DFT results

| compound | space group | system | theory | remark | result |
|---|---|---|---|---|---|
| corundum (Al<sub>2</sub>O<sub>3</sub>) | - | W interstitial (W<sub>i</sub>), net spin 1 μB at charge +1 and 0 μB at charge 0 | r2SCAN meta-GGA | such values missed their lab check | Franck–Condon energy E<sub>FC</sub> in final charge state +1, from the ground-state geometry of initial charge state 0 1.09 eV; Huang–Rhys S of the final charge state +1 after a vertical transition at the geometry of charge state 0 13; effective phonon frequency ħΩ for charge state +1 in the +1/0 configuration coordinate diagram 76 meV; Franck–Condon energy E<sub>FC</sub> in final charge state 0, from the ground-state geometry of initial charge state +1 1.07 eV; Huang–Rhys S of the final charge state 0 after a vertical transition at the geometry of charge state +1 13; effective phonon frequency ħΩ for charge state 0 in the +1/0 configuration coordinate diagram 74 meV |
| monoclinic ZrO2 | P21/c | Pt on Zr's site, net spin 1 μB at charge -1 and 0 μB at charge -2, in a metastable form at charge -1 | HISS | one charge is never the lowest (negative U); such values missed their lab check | Franck–Condon energy E<sub>FC</sub> in final charge state -1, from the ground-state geometry of initial charge state -2 1.08 eV; Huang–Rhys S of the final charge state -1 after a vertical transition at the geometry of charge state -2 33; effective phonon frequency ħΩ for charge state -1 in the -1/-2 configuration coordinate diagram 27 meV; Franck–Condon energy E<sub>FC</sub> in final charge state -2, from the ground-state geometry of initial charge state -1 1.13 eV; Huang–Rhys S of the final charge state -2 after a vertical transition at the geometry of charge state -1 33; effective phonon frequency ħΩ for charge state -2 in the -1/-2 configuration coordinate diagram 29 meV |